DFT results

crystal & symmetry & system & functional & remark & result \\
\hline
amorphous InGaZnO₄ & - & O atom (of a hydroxyl; neighbours Zn at 1.98 Å (which has 4 O), In at 2.20 Å (6 O), In at 2.46 Å (6 O); H at 0.980 Å; 0.98 Å from the defect) at interstitial H (charge +1; as a hydroxyl; nearest metals Zn at 2.4 Å, In at 2.7 Å, In at 2.9 Å, Zn at 2.9 Å and In at 2.9 Å) & LAK ΔSCF on r²SCAN geometries & a learned potential made the glass; includes a lasting rearrangement of the glass; without the cell's charged background, about 0.2 eV higher per unit of positive charge & core-level O 1s binding-energy shift (relative to its element's mean in the defect-free film) 1.59 eV \\
amorphous In-Ga-Zn oxide (In:Ga:Zn = 3:2:1) & - & O atom (neighbours Ga at 1.97 Å (which has 5 O), Zn at 2.01 Å (4 O), In at 2.06 Å (5 O), In at 2.27 Å (6 O); 3.12 Å from the defect) at interstitial H (charge -1; as H on metal; nearest metals Ga at 1.8 Å, In at 2.0 Å, Zn at 2.4 Å, In at 2.5 Å and Ga at 2.8 Å) & LAK ΔSCF on r²SCAN geometries & not checked against measurements; a learned potential made the glass; usually not the lowest form at this charge; includes a lasting rearrangement of the glass; without the cell's charged background, about 0.2 eV higher per unit of positive charge & core-level O 1s binding-energy shift (relative to its element's mean in the defect-free film) 0.77 eV \\
amorphous In-Ga-Zn oxide (In:Ga:Zn = 2:3:1) & - & O atom (neighbours Ga at 1.81 Å (which has 4 O), Ga at 1.87 Å (3 O), In at 2.24 Å (5 O); 2.45 Å from the defect) at an O vacancy holding one H (charge +1; as H on metal; the missing O was bonded to 2 In and 1 Ga; nearest metals Ga at 1.7 Å, In at 2.1 Å, In at 3.3 Å, In at 3.5 Å and Ga at 3.6 Å) & HSE06 ΔSCF on r²SCAN geometries & not checked against measurements; a learned potential made the glass; without the cell's charged background, about 0.2 eV higher per unit of positive charge & core-level O 1s binding-energy shift (relative to its element's mean in the defect-free film) 0.43 eV \\
monoclinic hafnium dioxide & - & Hᵢ–N_O pair, charge 0, on the O site with 3 Hf at 2.04 to 2.14 Å, atom: O with 4 Hf at 2.12 to 2.28 Å and 1 N at 2.58 Å, 2.6 Å from the defect & r²SCAN ΔSCF & such values missed their lab check & core-level O 1s binding-energy shift (relative to the same site in the perfect crystal) -0.15 eV; core-level O 1s binding-energy shift (relative to the mean over O's sites in the perfect crystal) 0.09 eV; initial-state part of the O 1s shift (relative to the same site in the perfect crystal) -0.11 eV; final-state (screening) part of the O 1s shift (relative to the same site in the perfect crystal) -0.04 eV \\
sapphire (aluminium oxide) & - & N_O, charge +3, atom: O with 1 N at 1.49 Å and 3 Al at 1.86 to 2.17 Å, 1.5 Å from the defect & PBEsol ΔSCF on r²SCAN geometries & such values missed their lab check & core-level O 1s binding-energy shift (relative to the perfect crystal) 3.63 eV \\
rutile stannic oxide & - & Zn_Sn–N_O pair, charge +3, atom: O with 1 N at 1.28 Å and 2 Sn at 2.35 to 2.40 Å, 1.3 Å from the defect & PBEsol ΔSCF on r²SCAN geometries & such values missed their lab check; less sure, as charge may have moved towards the hole & core-level O 1s binding-energy shift (relative to the perfect crystal) 3.48 eV \\
model 2 of an amorphous SiO₂ film on amorphous InGaZnO₄ & - & O atom (bonded to 1 H at 0.97 Å and 2 Ga at 1.95 Å; bonded to the added H; 4.1 Å into the amorphous InGaZnO4 from the interface) at N on O's site with added H (charge +4; spin moment 2 μB; 2.6 Å into the amorphous InGaZnO4 from the interface) in a stack & PBEsol ΔSCF on HSE06 geometries & atoms' shifts narrowly missed their lab check; one small model of the interface; the mean of any spin-split line; includes a wider rearrangement of the stack & core-level O 1s binding-energy shift (relative to the mean line inside the amorphous InGaZnO4 without the defect) 3.04 eV \\
amorphous In-Ga oxide (In:Ga = 3:1) & - & O atom (neighbours In at 2.04 Å (which has 5 O), In at 2.13 Å (6 O), In at 2.14 Å (6 O), Ga at 2.34 Å (4 O); 2.54 Å from the defect) at an O vacancy holding two H (charge 0; as two H on metals; the missing O was bonded to 1 In and 2 Ga; nearest metals Ga at 1.9 Å, Ga at 2.0 Å, In at 2.3 Å, In at 3.2 Å and Ga at 3.2 Å) & HSE06 ΔSCF on r²SCAN geometries & not checked against measurements; a learned potential made the glass & core-level O 1s binding-energy shift (relative to its element's mean in the defect-free film) -0.13 eV \\
α-quartz SiO2 & P3221 & S on O's site next to a vacancy of Si, charge 0, atom: O with 1 S at 1.62 Å and 1 Si at 1.69 Å, 1.5 Å from the defect & PBEsol ΔSCF on r²SCAN geometries & such values missed their lab check & core-level O 1s binding-energy shift (relative to the perfect crystal) 0.87 eV \\
monoclinic HfO2(001) on amorphous SiO2 & - & O atom (bonded to 1 Si at 1.71 Å and 2 Hf at 2.07 to 2.16 Å; 3.0 Å from the defect's centre; 0.2 Å into the monoclinic HfO2 from the interface) at interstitial H (charge +1; 2.2 Å into the amorphous SiO2 from the interface) in a stack & HSE06 ΔSCF & atoms' shifts narrowly missed their lab check; one small model of the interface; includes a wider rearrangement of the stack & core-level O 1s binding-energy shift (relative to the same atom without the defect) 2.13 eV \\
amorphous 1:2:1 indium-gallium-zinc oxide & - & O atom (neighbours Ga at 1.86 Å (which has 4 O), In at 2.13 Å (5 O), In at 2.23 Å (5 O), In at 2.31 Å (6 O); 2.62 Å from the defect) at an O vacancy (charge +2; the missing O was bonded to 1 In and 2 Ga; nearest metals Ga at 2.0 Å, In at 2.4 Å, Ga at 2.6 Å, Zn at 2.6 Å and In at 3.2 Å) & LAK ΔSCF on r²SCAN geometries & not checked against measurements; a learned potential made the glass; includes a lasting rearrangement of the glass; without the cell's charged background, about 0.2 eV higher per unit of positive charge & core-level O 1s binding-energy shift (relative to its element's mean in the defect-free film) 0.19 eV \\
amorphous 2:1:1 indium-gallium-zinc oxide & - & O atom (neighbours Ga at 1.97 Å (which has 4 O), Ga at 1.99 Å (4 O), Zn at 2.11 Å (4 O), In at 2.30 Å (6 O); 2.21 Å from the defect) at an O vacancy (charge +2; the missing O was bonded to 1 In, 1 Ga and 1 Zn; nearest metals Ga at 2.1 Å, Zn at 2.1 Å, In at 2.3 Å, In at 3.7 Å and In at 3.8 Å) & HSE06 ΔSCF on r²SCAN geometries & not checked against measurements; a learned potential made the glass; without the cell's charged background, about 0.2 eV higher per unit of positive charge & core-level O 1s binding-energy shift (relative to its element's mean in the defect-free film) 1.16 eV \\
Si(100)-(2×1) with every dimer capped by one OH and one H, the OH groups aligned on one side of the row & - & O atom (in a molecule with no bond to the surface; bonded to H and C; donating an H bond to O) of intact adsorbed HCOOH, surface coverage 0.85 nm⁻² & HSE06 ΔSCF on r²SCAN+rVV10 geometries & not checked against measurements; at best metastable, as a reacted form is lower; less sure, as electrons probably drifted into a level that the hole pulls down & core-level O 1s binding-energy shift (relative to O bonded to H and C in gaseous HCOOH) -2.38 eV \\
amorphous SiO2 on monolayer MoS2 & - & O atom (bonded to 1 H at 0.96 Å and 1 Si at 1.61 Å with an angle of 118°; 1.1 Å into the amorphous SiO2 from the interface) in a stack & HSE06 ΔSCF on HSE06+D3(BJ) geometries & atoms' shifts narrowly missed their lab check; one small model of the interface & core-level O 1s binding-energy shift (relative to the mean line inside the amorphous SiO2) -0.60 eV \\
B1 magnesia & - & Hᵢ–V_Mg pair, charge -1, atom: O with 1 H at 0.99 Å and 5 Mg at 2.16 to 2.23 Å, 1.0 Å from the defect & PBEsol ΔSCF on r²SCAN geometries & such values missed their lab check & core-level O 1s binding-energy shift (relative to the perfect crystal) 1.80 eV \\
(001)Si/SiO₂ structure (model no. 3) & - & O atom (bonded to 2 Si at 1.63 to 1.66 Å with an angle of 145°; 2.5 Å from the defect's centre; 0.1 Å into the Si from the interface) at a regular Si-Si bond with added S (charge 0; 1.5 Å into the Si from the interface) in a stack & r²SCAN ΔSCF on HSE06 geometries & atoms' shifts narrowly missed their lab check; one small model of the interface & core-level O 1s binding-energy shift (relative to the same atom without the defect) 0.43 eV \\